Formula  System  Functional  Remark  Vacuum level with the adsorbate relative to that of the adsorbate-free surface [eV]
SiO2(101) (α-cristobalite) with 4.9 Si-H per nm²  reacted O2 (turned into HO2 (with H from the slab, on Si)), coverage 0.61 per nm²  r²SCAN on r²SCAN+rVV10 geometries  other products may be lower  0.16